Relaxed structures from a DFT study of Zr(CH3)2Cp2 adsorbed on Al-terminated D023-ZrAl3(110)

They can include metastable forms and reference structures, such as a clean host or a free molecule. Learned potentials proposed many of the starting structures, and made any amorphous part.

A slab (Al110C12H16Zr31, net moment 0.9 μB), relaxed in rev-vdW-DF2 with the first 80 atoms held:
169
Lattice="16.5987 0 0 -7.5872 14.7631 0 0 0 27.5" pbc="T T F"
Al 8.299 0 6
Al 15.389 0.738 6
Al 5.881 1.476 6
Al 12.971 2.215 6
Al 3.462 2.953 6
Al 10.552 3.691 6
Al 1.044 4.429 6
Al 8.134 5.167 6
Al -1.375 5.905 6
Al 5.715 6.643 6
Al -3.794 7.382 6
Al 3.296 8.12 6
Al 10.386 8.858 6
Al 0.878 9.596 6
Al 7.968 10.334 6
Al -1.541 11.072 6
Al 5.549 11.81 6
Al -3.959 12.549 6
Al 3.131 13.287 6
Al -6.378 14.025 6
Al 3.546 0.37 7.417
Zr 10.692 1.2 7.417
Zr 1.07 1.753 7.417
Al 8.216 2.583 7.417
Al -1.292 3.323 7.417
Zr 5.854 4.153 7.417
Zr 12.831 4.705 7.417
Al 3.379 5.535 7.417
Al 10.47 6.275 7.417
Zr 1.017 7.105 7.417
Zr 7.994 7.658 7.417
Al -1.458 8.488 7.417
Al 5.633 9.228 7.417
Zr -3.82 10.058 7.417
Zr 3.157 10.611 7.417
Al 10.303 11.441 7.417
Al 0.796 12.181 7.417
Zr 7.942 13.011 7.417
Zr -1.68 13.563 7.417
Al 5.466 14.393 7.417
Al 8.299 0 8.834
Al 15.389 0.738 8.834
Al 5.881 1.476 8.834
Al 12.971 2.215 8.834
Al 3.462 2.953 8.834
Al 10.552 3.691 8.834
Al 1.044 4.429 8.834
Al 8.134 5.167 8.834
Al -1.375 5.905 8.834
Al 5.715 6.643 8.834
Al -3.794 7.382 8.834
Al 3.296 8.12 8.834
Al 10.386 8.858 8.834
Al 0.878 9.596 8.834
Al 7.968 10.334 8.834
Al -1.541 11.072 8.834
Al 5.549 11.81 8.834
Al -3.959 12.549 8.834
Al 3.131 13.287 8.834
Al -6.378 14.025 8.834
Zr 3.488 0.276 10.25
Al 10.634 1.106 10.25
Al 1.127 1.846 10.25
Zr 8.273 2.676 10.25
Zr -1.349 3.229 10.25
Al 5.797 4.059 10.25
Al 12.889 4.799 10.25
Zr 3.436 5.629 10.25
Zr 10.413 6.182 10.25
Al 0.96 7.012 10.25
Al 8.051 7.752 10.25
Zr -1.401 8.582 10.25
Zr 5.576 9.134 10.25
Al -3.877 9.964 10.25
Al 3.214 10.704 10.25
Zr 10.36 11.534 10.25
Zr 0.738 12.087 10.25
Al 7.885 12.917 10.25
Al -1.623 13.657 10.25
Zr 5.523 14.487 10.25
Al 8.3 -0.001 11.584
Al 5.883 1.473 11.585
Al 3.465 2.956 11.579
Al 1.043 4.427 11.579
Al -1.371 5.905 11.58
Al -3.79 7.38 11.558
Al 7.968 10.33 11.556
Al 5.545 11.809 11.579
Al 3.128 13.288 11.582
Al 15.364 0.753 11.718
Al 12.983 2.207 11.72
Al 10.534 3.704 11.724
Al 8.153 5.163 11.725
Al 5.702 6.653 11.72
Al 3.316 8.109 11.72
Al 10.389 8.865 11.657
Al 0.867 9.603 11.717
Al -1.522 11.066 11.713
Al -3.981 12.556 11.723
Al -6.382 14.024 11.688
Zr 1.076 1.774 13.039
Zr 1.022 7.087 13.048
Zr -3.799 10.041 13.02
Zr 3.164 10.622 13.049
Zr 7.918 12.996 13.041
Zr 10.681 1.193 13.052
Zr 5.852 4.141 13.053
Zr 12.84 4.713 13.05
Zr 7.997 7.678 13.053
Zr -1.685 13.554 13.072
Al 8.264 2.664 13.418
Al -1.338 3.249 13.399
Al 3.432 5.608 13.41
Al 10.44 6.248 13.427
Al -1.386 8.564 13.385
Al 5.575 9.149 13.398
Al 10.368 11.495 13.362
Al 0.753 12.101 13.389
Al 5.505 14.473 13.403
Al 3.469 0.23 13.493
Al 5.868 1.465 14.23
Al 3.465 2.939 14.221
Al 1.046 4.428 14.23
Al -1.365 5.903 14.228
Al -3.756 7.388 14.178
Al 7.937 10.332 14.178
Al 5.537 11.818 14.23
Al 3.123 13.288 14.231
Al 0.7 14.758 14.23
Al 10.405 8.878 14.483
Al 0.881 9.596 14.548
Al -1.508 11.05 14.525
Al -6.449 14.05 14.466
Al 15.365 0.755 14.553
Al 12.979 2.21 14.556
Al 10.544 3.709 14.556
Al 8.158 5.176 14.557
Al 5.713 6.656 14.556
Al 3.309 8.111 14.556
Al -3.976 12.48 14.741
C 10.542 9.186 16.537
H 11.633 9.285 16.643
H 9.959 10.118 16.606
H -5.5 12.081 16.721
C -4.402 12.168 16.751
H -3.848 11.226 16.894
H 10.111 8.355 17.109
H 8.83 12.319 17.305
H -4.053 12.971 17.411
H -3.159 8.459 17.76
H 8.05 9.952 18.338
C 9.091 11.937 18.293
H -2.16 10.839 18.498
C -3.44 9.016 18.653
Zr -5.414 10.61 18.651
C 8.662 10.696 18.843
C -2.904 10.265 19.047
H -6.292 13.605 19.184
C 9.865 12.617 19.283
C -4.386 8.601 19.64
H 11.668 7.661 19.651
C 9.179 10.597 20.155
C -3.513 10.649 20.268
C 9.917 11.784 20.43
C -4.414 9.609 20.646
H 9.033 9.761 20.835
H -3.3 11.554 20.832
H -6.171 12.016 21.362
H 11.595 9.58 21.558

A slab (Al110C12H16Zr31), relaxed in rev-vdW-DF2 with the first 80 atoms held:
169
Lattice="16.5987 0 0 -7.5872 14.7631 0 0 0 27.5" pbc="T T F"
Al 8.299 0 6
Al 15.389 0.738 6
Al 5.881 1.476 6
Al 12.971 2.215 6
Al 3.462 2.953 6
Al 10.552 3.691 6
Al 1.044 4.429 6
Al 8.134 5.167 6
Al -1.375 5.905 6
Al 5.715 6.643 6
Al -3.794 7.382 6
Al 3.296 8.12 6
Al 10.386 8.858 6
Al 0.878 9.596 6
Al 7.968 10.334 6
Al -1.541 11.072 6
Al 5.549 11.81 6
Al -3.959 12.549 6
Al 3.131 13.287 6
Al -6.378 14.025 6
Al 3.546 0.37 7.417
Zr 10.692 1.2 7.417
Zr 1.07 1.753 7.417
Al 8.216 2.583 7.417
Al -1.292 3.323 7.417
Zr 5.854 4.153 7.417
Zr 12.831 4.705 7.417
Al 3.379 5.535 7.417
Al 10.47 6.275 7.417
Zr 1.017 7.105 7.417
Zr 7.994 7.658 7.417
Al -1.458 8.488 7.417
Al 5.633 9.228 7.417
Zr -3.82 10.058 7.417
Zr 3.157 10.611 7.417
Al 10.303 11.441 7.417
Al 0.796 12.181 7.417
Zr 7.942 13.011 7.417
Zr -1.68 13.563 7.417
Al 5.466 14.393 7.417
Al 8.299 0 8.834
Al 15.389 0.738 8.834
Al 5.881 1.476 8.834
Al 12.971 2.215 8.834
Al 3.462 2.953 8.834
Al 10.552 3.691 8.834
Al 1.044 4.429 8.834
Al 8.134 5.167 8.834
Al -1.375 5.905 8.834
Al 5.715 6.643 8.834
Al -3.794 7.382 8.834
Al 3.296 8.12 8.834
Al 10.386 8.858 8.834
Al 0.878 9.596 8.834
Al 7.968 10.334 8.834
Al -1.541 11.072 8.834
Al 5.549 11.81 8.834
Al -3.959 12.549 8.834
Al 3.131 13.287 8.834
Al -6.378 14.025 8.834
Zr 3.488 0.276 10.25
Al 10.634 1.106 10.25
Al 1.127 1.846 10.25
Zr 8.273 2.676 10.25
Zr -1.349 3.229 10.25
Al 5.797 4.059 10.25
Al 12.889 4.799 10.25
Zr 3.436 5.629 10.25
Zr 10.413 6.182 10.25
Al 0.96 7.012 10.25
Al 8.051 7.752 10.25
Zr -1.401 8.582 10.25
Zr 5.576 9.134 10.25
Al -3.877 9.964 10.25
Al 3.214 10.704 10.25
Zr 10.36 11.534 10.25
Zr 0.738 12.087 10.25
Al 7.885 12.917 10.25
Al -1.623 13.657 10.25
Zr 5.523 14.487 10.25
Al 8.301 0.001 11.588
Al 5.879 1.473 11.576
Al 3.46 2.953 11.581
Al 1.042 4.428 11.583
Al -1.374 5.904 11.584
Al -3.792 7.38 11.585
Al 10.389 8.863 11.581
Al 7.966 10.336 11.58
Al 5.549 11.811 11.584
Al 3.131 13.286 11.578
Al 15.375 0.747 11.721
Al 12.989 2.208 11.716
Al 10.536 3.701 11.717
Al 8.131 5.169 11.692
Al 5.691 6.659 11.719
Al 3.31 8.111 11.722
Al 0.861 9.606 11.723
Al -1.524 11.062 11.723
Al -3.973 12.558 11.723
Al -6.359 14.013 11.723
Zr 10.697 1.193 13.042
Zr 5.834 4.138 13.04
Zr 7.999 7.682 13.042
Zr 1.081 1.761 13.051
Zr 12.831 4.705 13.065
Zr 1.009 7.094 13.054
Zr -3.824 10.046 13.053
Zr 3.162 10.621 13.053
Zr 7.939 12.996 13.051
Zr -1.671 13.573 13.056
Al 3.499 0.29 13.407
Al 8.294 2.694 13.401
Al -1.331 3.245 13.383
Al 3.42 5.612 13.402
Al -1.412 8.563 13.409
Al 5.583 9.155 13.403
Al 10.352 11.516 13.406
Al 0.75 12.104 13.406
Al 5.521 14.468 13.391
Al 10.404 6.161 13.469
Al 8.306 0.016 14.23
Al 5.883 1.473 14.213
Al 3.459 2.952 14.233
Al 1.039 4.427 14.232
Al -1.384 5.899 14.231
Al 12.797 7.376 14.232
Al 10.39 8.852 14.225
Al 7.967 10.337 14.232
Al 5.551 11.815 14.234
Al 3.133 13.292 14.215
Al 13.011 2.2 14.52
Al 8.077 5.201 14.475
Al 15.387 0.741 14.553
Al 5.691 6.656 14.553
Al 3.304 8.113 14.558
Al 0.866 9.602 14.561
Al -1.526 11.062 14.559
Al -3.97 12.554 14.559
Al -6.366 14.016 14.559
Al 10.574 3.684 14.716
H 9.663 2.397 16.482
H 11.306 0.435 16.7
H 7.155 2.938 16.661
C 10.229 3.311 16.769
H 11.231 3.149 17.185
H 9.645 4.144 17.175
H 6.941 0.461 17.698
C 7.213 2.679 17.719
H 1.617 13.857 17.712
C 11.045 0.36 17.758
C 7.111 1.375 18.265
C 2.341 14.431 18.288
H 7.539 4.667 18.693
C 11.745 0.959 18.836
H 12.641 1.572 18.751
Zr 9.461 2.081 18.754
C 7.41 3.59 18.788
C 7.228 1.485 19.681
C 2.361 14.593 19.704
C 11.075 0.625 20.04
C 7.408 2.856 20.002
H 11.414 3.592 20.144
H 9.883 4.52 20.135
C 10.323 3.521 20.288
H 7.151 0.669 20.393
H 1.66 14.15 20.407
H 11.37 0.927 21.041
H 7.527 3.27 20.999
H 10.151 3.246 21.341

A slab (Al110C12H16Zr31, net moment 0.9 μB), relaxed in rev-vdW-DF2 with the first 80 atoms held:
169
Lattice="16.5987 0 0 -7.5872 14.7631 0 0 0 27.5" pbc="T T F"
Al 8.299 0 6
Al 15.389 0.738 6
Al 5.881 1.476 6
Al 12.971 2.215 6
Al 3.462 2.953 6
Al 10.552 3.691 6
Al 1.044 4.429 6
Al 8.134 5.167 6
Al -1.375 5.905 6
Al 5.715 6.643 6
Al -3.794 7.382 6
Al 3.296 8.12 6
Al 10.386 8.858 6
Al 0.878 9.596 6
Al 7.968 10.334 6
Al -1.541 11.072 6
Al 5.549 11.81 6
Al -3.959 12.549 6
Al 3.131 13.287 6
Al -6.378 14.025 6
Al 3.546 0.37 7.417
Zr 10.692 1.2 7.417
Zr 1.07 1.753 7.417
Al 8.216 2.583 7.417
Al -1.292 3.323 7.417
Zr 5.854 4.153 7.417
Zr 12.831 4.705 7.417
Al 3.379 5.535 7.417
Al 10.47 6.275 7.417
Zr 1.017 7.105 7.417
Zr 7.994 7.658 7.417
Al -1.458 8.488 7.417
Al 5.633 9.228 7.417
Zr -3.82 10.058 7.417
Zr 3.157 10.611 7.417
Al 10.303 11.441 7.417
Al 0.796 12.181 7.417
Zr 7.942 13.011 7.417
Zr -1.68 13.563 7.417
Al 5.466 14.393 7.417
Al 8.299 0 8.834
Al 15.389 0.738 8.834
Al 5.881 1.476 8.834
Al 12.971 2.215 8.834
Al 3.462 2.953 8.834
Al 10.552 3.691 8.834
Al 1.044 4.429 8.834
Al 8.134 5.167 8.834
Al -1.375 5.905 8.834
Al 5.715 6.643 8.834
Al -3.794 7.382 8.834
Al 3.296 8.12 8.834
Al 10.386 8.858 8.834
Al 0.878 9.596 8.834
Al 7.968 10.334 8.834
Al -1.541 11.072 8.834
Al 5.549 11.81 8.834
Al -3.959 12.549 8.834
Al 3.131 13.287 8.834
Al -6.378 14.025 8.834
Zr 3.488 0.276 10.25
Al 10.634 1.106 10.25
Al 1.127 1.846 10.25
Zr 8.273 2.676 10.25
Zr -1.349 3.229 10.25
Al 5.797 4.059 10.25
Al 12.889 4.799 10.25
Zr 3.436 5.629 10.25
Zr 10.413 6.182 10.25
Al 0.96 7.012 10.25
Al 8.051 7.752 10.25
Zr -1.401 8.582 10.25
Zr 5.576 9.134 10.25
Al -3.877 9.964 10.25
Al 3.214 10.704 10.25
Zr 10.36 11.534 10.25
Zr 0.738 12.087 10.25
Al 7.885 12.917 10.25
Al -1.623 13.657 10.25
Zr 5.523 14.487 10.25
Al 8.303 0 11.581
Al 5.884 1.474 11.558
Al 1.044 4.424 11.557
Al -1.379 5.904 11.579
Al 12.803 7.383 11.582
Al 10.388 8.857 11.584
Al 7.97 10.331 11.585
Al 5.552 11.814 11.579
Al 3.13 13.285 11.579
Al 15.377 0.748 11.72
Al 12.99 2.204 11.72
Al 3.465 2.96 11.658
Al 10.541 3.698 11.717
Al 8.152 5.161 11.712
Al 5.694 6.651 11.723
Al 3.292 8.119 11.688
Al 0.853 9.611 11.718
Al -1.528 11.065 11.72
Al -3.978 12.562 11.724
Al -6.359 14.021 11.725
Zr 10.697 1.182 13.048
Zr 5.876 4.136 13.02
Zr 12.839 4.716 13.049
Zr 0.994 7.091 13.041
Zr 3.163 10.632 13.039
Zr 1.073 1.773 13.054
Zr 7.99 7.649 13.071
Zr -3.83 10.051 13.052
Zr 7.939 12.999 13.053
Zr -1.671 13.572 13.05
Al 3.516 0.344 13.428
Al 8.289 2.659 13.386
Al -1.349 3.244 13.398
Al 3.445 5.591 13.363
Al 10.428 6.196 13.389
Al -1.419 8.568 13.404
Al 10.351 11.522 13.419
Al 0.749 12.107 13.399
Al 5.519 14.466 13.41
Al 5.557 9.088 13.492
Al 5.918 1.483 14.179
Al 1.014 4.429 14.18
Al -1.388 5.913 14.23
Al 12.797 7.383 14.232
Al 10.375 8.853 14.23
Al 7.956 10.323 14.23
Al 5.552 11.797 14.221
Al 3.134 13.286 14.23
Al 0.723 14.762 14.229
Al 3.481 2.975 14.486
Al 10.555 3.691 14.549
Al 8.167 5.145 14.523
Al 3.226 8.146 14.466
Al 15.387 0.751 14.556
Al 12.983 2.206 14.556
Al 0.854 9.613 14.553
Al -1.532 11.068 14.556
Al -3.968 12.567 14.556
Al -6.353 14.035 14.557
Al 5.7 6.577 14.739
C 3.616 3.287 16.541
H 3.059 4.235 16.599
H 4.708 3.356 16.657
H 4.187 6.165 16.719
C 5.285 6.261 16.748
H 5.846 5.323 16.89
H 3.155 2.472 17.113
H 2.06 6.689 17.413
H 5.627 7.067 17.408
H 6.637 2.717 17.686
H 1.11 4.276 18.123
C 2.259 6.181 18.357
C 6.311 3.198 18.607
H 7.518 5.08 18.614
Zr 4.285 4.706 18.652
C 1.741 4.916 18.737
C 6.789 4.438 19.103
C 3.039 6.688 19.442
H 4.86 1.717 19.477
C 5.368 2.675 19.545
H 3.528 7.658 19.483
C 2.204 4.619 20.04
C 6.14 4.706 20.331
C 2.994 5.721 20.483
C 5.275 3.608 20.615
H 1.979 3.72 20.608
H 6.296 5.581 20.958
H 4.662 3.493 21.504
H 3.469 5.814 21.457

A slab (Al110C12H16Zr31), relaxed in rev-vdW-DF2 with the first 80 atoms held:
169
Lattice="16.5987 0 0 -7.5872 14.7631 0 0 0 27.5" pbc="T T F"
Al 8.299 0 6
Al 15.389 0.738 6
Al 5.881 1.476 6
Al 12.971 2.215 6
Al 3.462 2.953 6
Al 10.552 3.691 6
Al 1.044 4.429 6
Al 8.134 5.167 6
Al -1.375 5.905 6
Al 5.715 6.643 6
Al -3.794 7.382 6
Al 3.296 8.12 6
Al 10.386 8.858 6
Al 0.878 9.596 6
Al 7.968 10.334 6
Al -1.541 11.072 6
Al 5.549 11.81 6
Al -3.959 12.549 6
Al 3.131 13.287 6
Al -6.378 14.025 6
Al 3.546 0.37 7.417
Zr 10.692 1.2 7.417
Zr 1.07 1.753 7.417
Al 8.216 2.583 7.417
Al -1.292 3.323 7.417
Zr 5.854 4.153 7.417
Zr 12.831 4.705 7.417
Al 3.379 5.535 7.417
Al 10.47 6.275 7.417
Zr 1.017 7.105 7.417
Zr 7.994 7.658 7.417
Al -1.458 8.488 7.417
Al 5.633 9.228 7.417
Zr -3.82 10.058 7.417
Zr 3.157 10.611 7.417
Al 10.303 11.441 7.417
Al 0.796 12.181 7.417
Zr 7.942 13.011 7.417
Zr -1.68 13.563 7.417
Al 5.466 14.393 7.417
Al 8.299 0 8.834
Al 15.389 0.738 8.834
Al 5.881 1.476 8.834
Al 12.971 2.215 8.834
Al 3.462 2.953 8.834
Al 10.552 3.691 8.834
Al 1.044 4.429 8.834
Al 8.134 5.167 8.834
Al -1.375 5.905 8.834
Al 5.715 6.643 8.834
Al -3.794 7.382 8.834
Al 3.296 8.12 8.834
Al 10.386 8.858 8.834
Al 0.878 9.596 8.834
Al 7.968 10.334 8.834
Al -1.541 11.072 8.834
Al 5.549 11.81 8.834
Al -3.959 12.549 8.834
Al 3.131 13.287 8.834
Al -6.378 14.025 8.834
Zr 3.488 0.276 10.25
Al 10.634 1.106 10.25
Al 1.127 1.846 10.25
Zr 8.273 2.676 10.25
Zr -1.349 3.229 10.25
Al 5.797 4.059 10.25
Al 12.889 4.799 10.25
Zr 3.436 5.629 10.25
Zr 10.413 6.182 10.25
Al 0.96 7.012 10.25
Al 8.051 7.752 10.25
Zr -1.401 8.582 10.25
Zr 5.576 9.134 10.25
Al -3.877 9.964 10.25
Al 3.214 10.704 10.25
Zr 10.36 11.534 10.25
Zr 0.738 12.087 10.25
Al 7.885 12.917 10.25
Al -1.623 13.657 10.25
Zr 5.523 14.487 10.25
Al 5.88 1.478 11.585
Al 3.461 2.953 11.577
Al 1.044 4.429 11.584
Al -1.373 5.904 11.581
Al -3.79 7.386 11.581
Al 10.384 8.858 11.585
Al 7.966 10.334 11.585
Al 5.55 11.808 11.583
Al 3.132 13.285 11.581
Al 0.71 14.76 11.573
Al 15.375 0.746 11.721
Al 12.995 2.2 11.719
Al 10.554 3.69 11.694
Al 8.15 5.157 11.718
Al 5.701 6.657 11.716
Al 3.311 8.111 11.721
Al 0.858 9.607 11.723
Al -1.527 11.064 11.722
Al -3.976 12.559 11.723
Al -6.361 14.014 11.723
Zr 10.688 1.175 13.04
Zr 5.846 4.154 13.04
Zr 12.85 4.719 13.043
Zr 1.076 1.762 13.053
Zr 1.006 7.096 13.051
Zr 7.993 7.656 13.067
Zr -3.829 10.048 13.053
Zr 3.159 10.624 13.051
Zr 7.936 12.998 13.054
Zr -1.676 13.576 13.055
Al 3.498 0.293 13.406
Al 8.279 2.702 13.402
Al -1.335 3.245 13.403
Al 3.42 5.618 13.39
Al -1.414 8.565 13.406
Al 5.581 9.157 13.382
Al 10.348 11.516 13.409
Al 0.745 12.101 13.407
Al 5.515 14.465 13.402
Al 10.396 6.162 13.474
Al 8.297 -0.001 14.207
Al 5.89 1.489 14.225
Al 3.466 2.956 14.213
Al 1.047 4.432 14.234
Al -1.373 5.905 14.232
Al 12.798 7.381 14.225
Al 10.384 8.847 14.232
Al 7.967 10.322 14.232
Al 5.55 11.805 14.232
Al 3.131 13.283 14.232
Al 10.605 3.654 14.482
Al 5.684 6.673 14.519
Al 15.38 0.742 14.558
Al 12.993 2.199 14.553
Al 3.3 8.118 14.553
Al 0.865 9.602 14.559
Al -1.531 11.065 14.559
Al -3.975 12.557 14.56
Al -6.367 14.016 14.561
Al 8.116 5.176 14.726
H 7.274 3.818 16.471
H 8.838 1.774 16.635
H 4.784 4.388 16.669
C 7.896 4.689 16.773
H 8.887 4.466 17.185
H 7.356 5.541 17.203
H 6.596 0.562 17.505
C 8.529 1.671 17.676
C 4.835 4.177 17.739
H 4.4 1.987 17.825
C 7.341 1.046 18.134
C 4.648 2.91 18.345
H 5.33 6.176 18.613
Zr 7.057 3.458 18.735
C 9.24 2.147 18.807
H 10.185 2.687 18.784
C 5.127 5.117 18.762
C 7.33 1.121 19.557
C 4.818 3.071 19.751
C 8.506 1.801 19.97
C 5.106 4.438 20.006
H 6.573 0.699 20.211
H 9.147 4.735 20.164
H 7.715 5.808 20.175
C 8.054 4.767 20.304
H 4.704 2.295 20.504
H 8.792 2.021 20.995
H 5.281 4.885 20.98
H 7.851 4.485 21.35
